DFT results

Calculations on the band of the antisymmetric Mo-O stretch of O bonded to Mo (one mode per cell) at the reacting site after the step N-H* + MoO2Cl2 → N-MoO2Cl* + HCl on Si(100)-2×1 saturated with one NH2 and one H per dimer (NH2 groups aligned on one side of the row) (slab model with a cell area of 1.2 nm²) with PBEsol (remark: the product may have lower forms) yield a harmonic wavenumber of 943 cm-1. With PBEsol, we obtain for the band of the Si-O stretch of OH bonded to Si (mixed with the motion of the slab's own bonds; the higher in wavenumber of 2 such; one mode per cell) at the reacting site after the step Hf-O-H* + ZrCl4 → Hf-O-ZrCl3* + HCl (earlier: HfCl4 binds at O-H and loses Cl as HCl, then H2O replaces the grafted group's Cl with OH, releasing HCl (three times)) on hydroxylated α-cristobalite SiO2(101) (single silanols, 4.9 OH/nm²) (slab model with a cell area of 1.6 nm²) (remark: such values missed their lab check in r2SCAN+rVV10; the product may have lower forms) a harmonic wavenumber of 961 cm-1.